Simulation summary

tetragonal germanium dioxide, (100) facet, 6.7 Å film by revPBE -> ionization potential 8.32 eV
GeBiSbTe4 in R3m, sheet, 1 layer by rVV10 (remark: doubtful) -> ionization potential 4.70 eV
monoclinic BiSb3Se3Te3 in Cm, free-standing 2D crystal, 2 layers by r2SCAN+D3(BJ) -> ionization potential 5.13 eV
monoclinic Sn2Hf2S3Se5 in Cm, free-standing 2D crystal, 2 layers by PET-OMat-S+D3(BJ) (machine-learned potential) -> cleavage energy 0.39 J/m²
trigonal Sr2H3I in P-3m1, (11-20) facet, 6.4 Å film by r²SCAN (remark: doubtful: it includes the strain energy of another functional's geometry) -> surface energy 0.48 J/m²
orthorhombic HfSnS3 in Pnma, (010) facet, 7.4 Å film by LDA -> electron affinity 4.62 eV
hexagonal MoNbB4 in P6/mmm, (11-20) facet, 6.2 Å film by GGA-PBE -> density of states within about 0.2 eV of the Fermi level 0.249 states/eV per atom
Sb3GaSe2Te4, neutral Vac_Te (site 1 of 4) in a sheet, 20-atom cell, from the pure elements by PET-OMAD-S (machine-learned potential) -> defect formation energy 1.03 eV
monoclinic Mo2WS6 in Cm by LDA (remark: doubtful) -> mean electron mass 0.59 electron masses
ZrTiSi4 in F222, (110) surface, 6.4 Å film by GGA-PBEsol -> density of states within about 0.2 eV of the Fermi level 0.553 states/eV per atom
Hf3Ge3N8 in R3 by HSE06@PBE -> theoretical widest gap near the Fermi level 2.236 eV, theoretical gap between filled and empty levels 2.236 eV
Mg2SiO4 in Fd-3m, Al substituting for Si, 1 in 4 by BLYP -> net spin moment of the cell 1 μB, largest spin moment on one atom 0.136 μB